We ran PBEsol on InAl2BN4 (P-42m) (+2% uniaxial strain along [001], other dimensions held) and found that its harmonic average of the effective mass of holes over crystal directions is 0.524 m₀, its elastic strain energy is 3.642 meV per atom and its uniaxial stress (tension positive) is 6.059 GPa.
We ran PET-OMAD-S (machine-learned potential) on L21 YAu$_{2}$In and found that its Hill-averaged shear modulus G$_{H}$ is 25.55 GPa, its Young's modulus E in the Hill approximation is 70.62 GPa, its elastic stiffness coefficient c$_{11}$ is 120.5 GPa, its elastic stiffness coefficient c$_{12}$ is 89.71 GPa, its elastic stiffness coefficient c$_{44}$ is 35.89 GPa and its Poisson's ratio (Voigt–Reuss–Hill average) is 0.382.